{"formula": "Heusler FeCo2Ge", "xc": "AM05+SOC", "DOS near EF (about ±0.2 eV) [states/eV per atom]": 1.106, "maximum local spin moment [μ_B]": 2.789, "largest orbital moment magnitude on any atom [μ_B]": 0.073}
{"formula": "Nb4CN2", "sg": "I-4m2", "xc": "HSE", "DOS near EF (about ±0.2 eV) [states/eV per atom]": 0.361}
{"formula": "Nb2VMo", "sg": "Fm-3m", "xc": "optB86b-vdW", "DOS near EF (about ±0.2 eV) [states/eV per atom]": 1.257, "average Fermi velocity [10⁵ m/s]": 4.874}
{"formula": "SrAgSn", "sg": "P63/mmc", "xc": "rev-vdW-DF2", "remark": "doubtful", "DOS near EF (about ±0.2 eV) [states/eV per atom]": 0.730}
{"formula": "C4Ge3Si3", "sg": "Imm2", "xc": "r²SCAN+rVV10", "DOS near EF (about ±0.2 eV) [states/eV per atom]": 0.095}
{"formula": "Mo2PtPd3", "sg": "Pmm2", "xc": "HSE12s", "DOS near EF (about ±0.2 eV) [states/eV per atom]": 0.510}
{"formula": "Heusler MnCo2Si", "xc": "GGA-PBEsol", "DOS near EF (about ±0.2 eV) [states/eV per atom]": 0.305, "average Fermi velocity [10⁵ m/s]": 5.076, "electron spin polarization in an energy window around EF [%]": 98.38, "maximum local spin moment [μ_B]": 2.912, "expt.": "ordered moment = 3.6 μB (L21, for Mn)"}
{"formula": "WTaRu6", "sg": "P-6m2", "xc": "GGA-PBEsol", "DOS near EF (about ±0.2 eV) [states/eV per atom]": 1.286, "GH [GPa]": 146.3, "Hill Young's modulus EH [GPa]": 380.9, "C11 [GPa]": 494.8, "C12 [GPa]": 236.0, "C13 [GPa]": 215.3}
{"formula": "TiCuZnAl", "sg": "Pmmm", "xc": "MS-B86bl", "DOS near EF (about ±0.2 eV) [states/eV per atom]": 0.661, "average Fermi velocity [10⁵ m/s]": 3.799}
{"formula": "Ta3Au", "sg": "Cmmm", "xc": "HSE", "DOS near EF (about ±0.2 eV) [states/eV per atom]": 0.644, "average Fermi velocity [10⁵ m/s]": 4.389}
{"formula": "tau-MnAl", "case": "(110)-plane biaxial strain: -2.4%", "xc": "r²SCAN+SOC", "DOS near EF (about ±0.2 eV) [states/eV per atom]": 0.494, "maximum local spin moment [μ_B]": 2.749, "largest orbital moment magnitude on any atom [μ_B]": 0.014, "expt.": "unstrained MnAl (τ, P4/mmm): ordered moment = 1.94 μB (for Mn)"}
{"formula": "In4Te3", "sg": "R-3m", "xc": "r²SCAN+SOC", "DOS near EF (about ±0.2 eV) [states/eV per atom]": 0.460}